Fe (space group I4/mmm), +2.4% (001) biaxial strain, out-of-plane dimension fixed
functional: r2SCAN meta-GGA
density of states within about 0.4 eV of the Fermi energy: 1.163 states/eV per atom
maximum atom-resolved spin moment: 2.576 μB
E_strain: 13.23 meV per atom
avg. in-plane stress (+ = tension): 7.126 GPa
lab value: unstrained Fe (γ (fcc), Fm-3m): ordered moment 0.7 μB (for Fe, approximate, metastable γ-Fe at low temperature)

GeSn5N8 (space group F-43m)
functional: HSE06@PBE
calculated Eg: 1.46 eV

Cd2SnSe3 (space group I4/mmm)
functional: PET-OMAD-S (machine-learned potential)
second-order elastic constant C44: 19.48 GPa

CaC2-II (space group C2/c)
functional: DFT-LDA
calculated Eg: 1.62 eV

defect chalcopyrite CdGa2Se4 (space group I-4), +1% biaxial strain in the (110) plane
functional: GLLB-SC
hole eff. mass (directional harmonic avg.): 0.411 m_e

Al4SeS3 (space group P3m1)
functional: r2SCAN meta-GGA
electron effective mass m*: 0.51 m_e

Y3Sc3GaN7 (space group R3m)
functional: GGA-PBE
V/N: 12.6 Å³/atom

Sn3Na (space group Pm-3m), +1.2% [001] uniaxial strain
functional: GGA-PBE
remark: doubtful
average band velocity magnitude at EF: 7.054 10⁵ m/s